{"compound": "InAlO3", "space_group": "R3c, rhombohedral", "method": "r2SCAN+D3(BJ)", "remark": "doubtful: it includes the strain energy of another functional's geometry", "energy of mixing from In2O3 and Al2O3 in the R-3c structure [meV/atom]": 44.44}